vdW-DF-cx gives V2Pd (P4/nmm) a DOS within ~0.4 eV of E_F of 0.959 states/eV per atom.
SG4 gives a neutral Sr vacancy in SrPdSb (I41md) (30-atom cell, from the pure elements) (remark: doubtful: it includes the strain energy of another functional's geometry) a formation enthalpy of 4.10 eV.
PBEsol predicts that Au8In (I4/mmm) has a compression modulus of 160 GPa.
PBEsol gives a (100)-oriented CaAl2Se4 surface (I422) (3.7 Å slab) a valence band maximum below the vacuum level of 5.97 eV.
r²SCAN+D3(BJ) predicts that a neutral La self-interstitial in Mg2La2Sb2N (I4/mmm) (35-atom host supercell, chemical potentials taken from the elemental phases) (remark: doubtful: it includes the strain energy of another functional's geometry) has a formation enthalpy of 2.98 eV.
r²SCAN gives MnAu6CdAg (Cm) a net magnetic moment μ of 0.49 μ_B/atom.
SG4 gives neutral antisite Hg on the Ba sublattice (7-fold site) in Ba2HgSb2 (Cmc21) (supercell of 30 atoms) a theoretical energy gap between occupied and unoccupied states of 0.037 eV.
PET-OMAD-S (machine-learned potential) predicts that a (100)-oriented Zr3SnN surface (Cmcm) (3.4 Å slab) has a surface energy of 1.83 J m⁻².
PBEsol gives Sc5IrPt4 (P4/mmm) an average volume per atom of 17.1 A^3/atom.
HSE06 predicts that Ga at the B position in LaRu2In2B (P4/mmm) (on 1 of 4 sublattice sites) has a DOS within ~0.4 eV of E_F of 0.278 states/eV per atom.
rev-vdW-DF2 gives AlGa3Te10 (Cm) (remark: doubtful) an average electron effective mass of 0.32 m₀.
PBEsol+DMFT predicts that Mo at the In position in wurtzite InP (on 1 of 18 sublattice sites) has a maximum long-time d-shell magnetic moment in the paramagnetic phase of 0.915 μ_B and a maximum instantaneous local moment of a d shell of 1.832 μ_B.
HSE06 predicts that Hg at the In position (site 2 of 2) in TlInBr3 (R3) (on 1 of 6 sublattice sites) (remark: doubtful) has a net magnetic moment of the simulation cell (spin only) of 0.500 μ_B and a maximum spin magnetic moment on a single atom of 0.164 μ_B.
r²SCAN gives Ta7Nb5 (Cmmm) a DOS within ~0.4 eV of E_F of 1.325 states/eV per atom.
Experiment gives CdTe (F-43m) a band gap of 1.45 eV (bulk). HSE03 predicts that CdTe (C2) has a theoretical VBM–CBM gap of 0.84 eV.
MACE-MPA-0 (machine-learned potential) gives the (10-10) surface of SrRh2 (P63/mmc) (4.7 Å film) a surface energy of 1.01 J m⁻².
HISS predicts that PbGe2Br6 (C2/m) (remark: doubtful) has a harmonic mean of the directional hole effective masses of 1.030 m₀.
AM05 predicts that Ge at the Sb position (site 5 of 6) in InGaSb2 (Pm) (on 1 of 12 sublattice sites) (remark: doubtful: it includes the strain energy of another functional's geometry) has a substitution energy of 0.52 eV.
r²SCAN gives a (010)-oriented PtAg3 surface (C2/m) (4.2 Å slab) a surface energy of 1.33 J m⁻².
r²SCAN predicts that O at the N position (next to 1 Hf and 5 Ti) in HfTi2VN4 (P4mm) (on 1 of 16 sublattice sites) has a cell parameter a of 3.047 angstrom, a length of lattice vector c of 8.601 angstrom, a ⟨d_NN⟩ (dopant site, 6-fold coordination) of 2.272 angstrom and a ΔV_atom/V_atom of 0.350 %.
BEEF-vdW predicts that Sc5SeS4 (R-3m) has a DOS within ~0.4 eV of E_F of 0.591 states/eV per atom.
HISS gives WMoSn (I4/mmm) a DOS within ~0.4 eV of E_F of 0.238 states/eV per atom.
PBEsol predicts that the (110) surface of FeCo2Pt (P4mm) (5.6 Å film) has a DOS within ~0.2 eV of E_F of 1.146 states/eV per atom, a near-E_F spin polarization of -62.07 % and a maximum spin magnetic moment on a single atom of 2.987 μ_B.
MS-PBEl predicts that a (110)-oriented MnAuAg surface (I4mm) (11.8 Å slab) has an electron work function of 4.39 eV.